DFT results

amorphous InGaZnO₄ quenched at 270 K/ps, O atom (neighbours Ga at 1.86 Å (which has 5 O), Ga at 1.87 Å (3 O), Zn at 1.95 Å (5 O); 3.23 Å from the defect) at an O vacancy (charge 0; the missing O was bonded to 1 In, 2 Ga and 1 Zn; nearest metals Ga at 1.5 Å, Zn at 1.7 Å, Ga at 2.4 Å, In at 2.5 Å and In at 3.5 Å); LAK with a full core hole on r2SCAN geometries (remark: such values missed their lab check; a learned potential made the glass); O K-edge NEXAFS onset shift referenced to the same atom without the defect -0.43 eV; O K-edge XANES centroid shift (same atom, with defect minus without) 0.07 eV